Calculated properties

compound & system & theory & remark & result \\
\hline
β-silicon nitride & V$_\text{N}$-mediated O$_\text{N}$ diffusion, path: the lowest for long-range travel along one line, charge +2 & HSE06 & a rival form or path lies close; the pair may not be bound; not checked against measurements & lowest principal value of the saddle's elastic dipole less the ground state's orientation average (positive if it expands the crystal) -7.8 eV; middle principal value of the saddle's elastic dipole less the ground state's orientation average (positive if it expands the crystal) 3.3 eV; highest principal value of the saddle's elastic dipole less the ground state's orientation average (positive if it expands the crystal) 18.5 eV \\
clean (110) facet of W & reaction [C4H7O]* + Hf(OtBu)4 → OtBu* + [C4H7O]Hf(OtBu)3* (Hf(OtBu)4 = tetrakis(tert-butoxo)hafnium) at a full inhibitor layer of butanal (bound by butanal → C4H7O* + ½ H2; 4.0 per nm²), less one molecule per cell,, in-plane cell area 1.48 nm², pressure of the gas 10 Pa & transition-state theory on rev-vdW-DF2//r2SCAN+rVV10 & not checked against measurements; from a constrained structure, not a true saddle; with estimated vibrations & log10 of the rate constant of the reaction from the adsorbed state in s⁻¹ (250 °C) -19.9 \\
In-Ga-Zn oxide (amorphous, 1:3:2 metal atomic ratio) & In atom (bonded to 6 O; 3.44 Å from the defect) at interstitial H (charge +1; as a hydroxyl; nearest metals Ga at 2.3 Å, Zn at 2.7 Å, In at 2.7 Å, Ga at 2.9 Å and In at 2.9 Å) & LAK on r2SCAN geometries & such values missed their lab check, which had only other elements; a learned potential made the glass & quadrupole coupling C_Q of ¹¹⁵In 123 MHz \\
TiN(111) surface with a full O monolayer at bulk-continuation N sites, one in three O present as O-H & reaction O-H* + Mo(NMe2)4 → O-Mo(NMe2)3* + HNMe2 (Mo(NMe2)4 = tetrakis(dimethylamido)molybdenum), in-plane cell area 0.93 nm², pressure of the gas 10 Pa & transition-state theory on r2SCAN+rVV10 & this method missed its lab check on sticking probabilities; a lower, reacted state exists; from a constrained structure, not a true saddle; with estimated vibrations & log10 of the net rate per site in s⁻¹, ignoring competing reactions (150 °C) 4.2; log10 of the net rate per site in s⁻¹, ignoring competing reactions (250 °C) 4.1; log10 of the net rate per site in s⁻¹, ignoring competing reactions (350 °C) 3.5; log10 of the net rate per site in s⁻¹, ignoring competing reactions (450 °C) 2.6 \\